Computed values

At the a collision-limit estimate on r²SCAN-D4//PBE0-D3(BJ) level, the gas-phase reaction GeH2F2 → GeHF2 + H (remark: not checked against measurements) shows a log₁₀ of the upper-bound high-pressure-limit rate coefficient in s⁻¹ at 200 °C of -19.8, a log₁₀ of the upper-bound high-pressure-limit rate coefficient in s⁻¹ at 300 °C of -13.4 and a log₁₀ of the upper-bound high-pressure-limit rate coefficient in s⁻¹ at 400 °C of -8.8.
At the a collision-limit estimate on r²SCAN-D4//PBE0-D3(BJ) level, the gas-phase reaction BBr3(PH3) → BBr3 + PH3 (remark: not checked against measurements; at the collision or kT/h limit) shows a log₁₀ of the upper-bound high-pressure-limit rate coefficient in s⁻¹ at 300 °C of 13.1.
According to a collision-limit estimate on r²SCAN-D4//PBE0-D3(BJ), the gas-phase reaction MnCp(CO)3 → MnCp(CO)2 + CO (remark: not checked against measurements; a ground state's spin is unsure) has a log₁₀ of the upper-bound high-pressure-limit rate coefficient in s⁻¹ at 200 °C of -7.6, a log₁₀ of the upper-bound high-pressure-limit rate coefficient in s⁻¹ at 300 °C of -3.0 and a log₁₀ of the upper-bound high-pressure-limit rate coefficient in s⁻¹ at 400 °C of 0.2.
At the a collision-limit estimate on r²SCAN-D4//PBE0-D3(BJ) level, the gas-phase reaction TaO(NEt2)3 → TaO(NEt2)2 + NEt2 (remark: not checked against measurements) shows a log₁₀ of the upper-bound high-pressure-limit rate coefficient in s⁻¹ at 200 °C of -18.1, a log₁₀ of the upper-bound high-pressure-limit rate coefficient in s⁻¹ at 300 °C of -11.3 and a log₁₀ of the upper-bound high-pressure-limit rate coefficient in s⁻¹ at 400 °C of -6.5.
According to a collision-limit estimate on CCSD(T)//PBE0-D3(BJ), the gas-phase reaction ZrF4(PH3) → ZrF4 + PH3 (remark: not checked against measurements) has a log₁₀ of the upper-bound high-pressure-limit rate coefficient in s⁻¹ at 200 °C of 12.2 and a log₁₀ of the upper-bound high-pressure-limit rate coefficient in s⁻¹ at 300 °C of 13.0.
According to a collision-limit estimate on ωB97M(2)//PBE0-D3(BJ), the gas-phase reaction AlMe2Br → AlMeBr + Me (remark: not checked against measurements) has a log₁₀ of the upper-bound high-pressure-limit rate coefficient in s⁻¹ at 200 °C of -20.6, a log₁₀ of the upper-bound high-pressure-limit rate coefficient in s⁻¹ at 300 °C of -13.8 and a log₁₀ of the upper-bound high-pressure-limit rate coefficient in s⁻¹ at 400 °C of -9.1.
According to a collision-limit estimate on CCSD(T)//PBE0-D3(BJ), the gas-phase reaction TaCl3(NH2)2 → TaCl2(NH2)2 + Cl (remark: not checked against measurements) has a log₁₀ of the upper-bound high-pressure-limit rate coefficient in s⁻¹ at 200 °C of -25.5, a log₁₀ of the upper-bound high-pressure-limit rate coefficient in s⁻¹ at 300 °C of -18.0 and a log₁₀ of the upper-bound high-pressure-limit rate coefficient in s⁻¹ at 400 °C of -12.8.
According to a collision-limit estimate on CCSD(T)//PBE0-D3(BJ), the gas-phase reaction TiCl3(NHMe) → TiCl3 + NHMe (remark: not checked against measurements) has a log₁₀ of the upper-bound high-pressure-limit rate coefficient in s⁻¹ at 200 °C of -17.6, a log₁₀ of the upper-bound high-pressure-limit rate coefficient in s⁻¹ at 300 °C of -11.2 and a log₁₀ of the upper-bound high-pressure-limit rate coefficient in s⁻¹ at 400 °C of -6.8.